{"compound": "CsCl-type TlBr", "space_group": "Pm-3m", "method": "HSE", "theoretical band gap [eV]": 2.67, "experimental value": "band gap = 2.8 eV"}
{"compound": "half-Heusler titanium nickel tin", "method": "HSE", "theoretical band gap [eV]": 0.61}
{"compound": "CoF2", "space_group": "P42/mnm", "method": "vdW-DF3-opt2", "bulk modulus [GPa]": 112, "experimental value": "bulk modulus = 102 GPa"}
{"compound": "rock-salt VN", "space_group": "Fm-3m", "method": "MS2", "energy of formation [eV per atom]": -1.16, "experimental value": "formation enthalpy = -217.3 kJ/mol (B1)"}